DFT results

## Zr2O (P312, trigonal), V_O× (site 1 of 5), 36-atom cell
vdW-DF3-opt1 results
D(E) averaged from about 0.4 eV below to about 0.4 eV above E_F: 0.473 states/eV per atom

## Zn4CoZr (Pmma, orthorhombic), Cu_Co, 12.5% Cu
HSEsol results
D(E) averaged from about 0.4 eV below to about 0.4 eV above E_F: 0.344 states/eV per atom

## PbMgSe2 (R3m, rhombohedral), (11-20)-oriented surface, 10.0 Å film
HSE06 results
IP: 5.22 eV

## Al3AuRu2 (P4/mmm, tetragonal), (110)-oriented surface, 8.7 Å film
r²SCAN results
D(E) averaged from about 0.2 eV below to about 0.2 eV above E_F: 0.363 states/eV per atom

## Sn2BaTe3 (Pmc21, orthorhombic), Te_i×, 24-atom cell, from the pure elements
HSE06 results
remark: doubtful: it includes the strain energy of another functional's geometry
formation energy E_f: 0.95 eV

## Al5Cu4Co (C2/m, monoclinic), (100)-oriented surface, 15.0 Å film
MS0 results
D(E) averaged from about 0.2 eV below to about 0.2 eV above E_F: 0.386 states/eV per atom

## BaPbSn2O6 (Pmm2), K substituting for Ba, 1 in 4
PBEsol results
remark: doubtful
cell spin magnetic moment: 0.022 μB
maximum spin magnetic moment on a single atom: 0.020 μB

## SnCuAu4Mg2 (R-3m, rhombohedral), (10-10)-oriented surface, 5.3 Å film
vdW-DF2 results
remark: doubtful: it includes the strain energy of another functional's geometry
surface energy γ: 0.30 J m⁻²

## Pb6SnTe7 (R-3), Cl substituting for Te (next to 5 Pb and 1 Sn), 1 in 14
SCAN results
remark: doubtful: the cells may differ in a second way, such as a distortion that only some of them made, so their differences needn't come from the stated change
calculated widest DOS gap near the Fermi level E_F: 0.814 eV

## CuZr5Sb3 (P63/mcm, hexagonal), Au_Cu, 1 in 4
HISS results
D(E) averaged from about 0.4 eV below to about 0.4 eV above E_F: 0.419 states/eV per atom

## Ba2AuIn4Ge3 (P-4m2), Hg substituting for In (site 3 of 3), 12.5% Hg
vdW-DF3-opt2 results
D(E) averaged from about 0.4 eV below to about 0.4 eV above E_F: 0.420 states/eV per atom

## Al2PN (Cm)
r²SCAN results
lattice constant a: 6.056 Å
b: 10.36 Å
c: 5.588 Å
crystal density: 2.812 g/cm^3
average nearest-neighbor distance ⟨d_NN⟩: 2.019 Å
β angle of the conventional unit cell: 90.14 deg